{"compound": "bare Co(0001) substrate", "system": "ordered monolayer of the carboxylic acid C3H6O2 (R-COOH → RCOO* + ½ H2, R = ethyl), 2-molecule cell, 5.44 molecules/nm²", "method": "rev-vdW-DF2", "remark": "this kind of calculation missed its lab check", "film thickness from the topmost atom of the uncoated substrate to the topmost atom of the monolayer, ignoring hydrogen [angstrom]": 4.9}
{"compound": "bare Cu(111) substrate", "system": "ordered monolayer of the carboxylic acid C12H25NO2 (R-COOH → RCOO* + ½ H2, R = 11-aminoundecyl), 1-molecule cell, 3.64 molecules/nm²", "method": "rev-vdW-DF2", "remark": "this kind of calculation missed its lab check", "film thickness from the topmost atom of the uncoated substrate to the topmost atom of the monolayer, ignoring hydrogen [angstrom]": 12.6}
{"compound": "unmodified TiN (100) surface", "system": "ordered monolayer of the carboxylic acid C11H5F17O2 (R-COOH → RCOO* + ½ H2, R = 1H,1H,2H,2H-perfluorodecyl), 1-molecule cell, 2.8 molecules/nm²", "method": "rev-vdW-DF2", "remark": "this kind of calculation missed its lab check", "film thickness from the topmost atom of the uncoated substrate to the topmost atom of the monolayer, ignoring hydrogen [angstrom]": 13.1}
{"compound": "hydroxylated α-Al2O3(0001), with 15.3 bridging OH per nm²", "system": "ordered monolayer of the silanetriol C2H8O3Si (O-H* + R-Si(OH)3 → O-Si(OH)2R* + H2O, R = ethyl), 3.41 molecules per nm², 2 per cell", "method": "rev-vdW-DF2", "remark": "this kind of calculation missed its lab check; the silanes aren't cross-linked", "film thickness from the topmost atom of the uncoated substrate to the topmost atom of the monolayer, ignoring hydrogen [angstrom]": 4.3}
{"compound": "clean anatase TiO2(101) surface", "system": "ordered monolayer of the phosphonic acid C18H39O3P (R-PO(OH)2 → RPO3H* + H*, R = octadecyl, H* on a surface anion), 1-molecule cell, 2.58 molecules/nm²", "method": "rev-vdW-DF2", "remark": "this kind of calculation missed its lab check", "film thickness from the topmost atom of the uncoated substrate to the topmost atom of the monolayer, ignoring hydrogen [angstrom]": 12.7}
{"compound": "clean monoclinic ZrO2(-111)", "system": "ordered monolayer of the sulfonic acid C12H26O3S (R-SO3H → RSO3* + H*, R = dodecyl, H* on a surface anion), 2-molecule cell, 4.51 molecules/nm²", "method": "rev-vdW-DF2", "remark": "this kind of calculation missed its lab check", "film thickness from the topmost atom of the uncoated substrate to the topmost atom of the monolayer, ignoring hydrogen [angstrom]": 14.3}
{"compound": "unmodified Cu2O (111) surface", "system": "ordered monolayer of the thiol C6H6S (R-SH → RS* + H*, R = phenyl, H* on a surface anion), 3-molecule cell, 4.84 molecules/nm²", "method": "rev-vdW-DF2", "remark": "this kind of calculation missed its lab check; a non-stoichiometric surface may be more stable; the molecules pull a cation off the surface, and may etch it", "film thickness from the topmost atom of the uncoated substrate to the topmost atom of the monolayer, ignoring hydrogen [angstrom]": 5.5}
{"compound": "bare Au(111) substrate", "system": "ordered monolayer of the phosphonic acid C18H39O3P (R-PO(OH)2 → RPO3H* + ½ H2, R = octadecyl), 1-molecule cell, 4.58 molecules/nm²", "method": "rev-vdW-DF2", "remark": "this kind of calculation missed its lab check; without the herringbone reconstruction", "film thickness from the topmost atom of the uncoated substrate to the topmost atom of the monolayer, ignoring hydrogen [angstrom]": 21.3}
{"compound": "bare Ru(0001) substrate", "system": "ordered monolayer of the phosphonic acid C6H7O3P (R-PO(OH)2 → RPO3* + H2, R = phenyl), 2-molecule cell, 4.54 molecules/nm²", "method": "rev-vdW-DF2", "remark": "this kind of calculation missed its lab check", "film thickness from the topmost atom of the uncoated substrate to the topmost atom of the monolayer, ignoring hydrogen [angstrom]": 7.1}
{"compound": "bare monoclinic HfO2(001)", "system": "ordered monolayer of the sulfonic acid C8H18O3S (R-SO3H → RSO3* + H*, R = octyl, H* on a surface anion), 3.79 molecules per nm², 1 per cell", "method": "rev-vdW-DF2", "remark": "this kind of calculation missed its lab check", "film thickness from the topmost atom of the uncoated substrate to the topmost atom of the monolayer, ignoring hydrogen [angstrom]": 8.8}
{"compound": "bare W(110) substrate", "system": "ordered monolayer of the amine C18H39N (R-NH2 → RNH2*, R = octadecyl), 1-molecule cell, 3.54 molecules/nm²", "method": "rev-vdW-DF2", "remark": "this kind of calculation missed its lab check", "film thickness from the topmost atom of the uncoated substrate to the topmost atom of the monolayer, ignoring hydrogen [angstrom]": 16.1}
{"compound": "bare Mo(110)", "system": "ordered monolayer of the thiol C4H10S (R-SH → RS* + ½ H2, R = butyl), 3.58 molecules per nm², 1 per cell", "method": "rev-vdW-DF2", "remark": "this kind of calculation missed its lab check", "film thickness from the topmost atom of the uncoated substrate to the topmost atom of the monolayer, ignoring hydrogen [angstrom]": 5.3}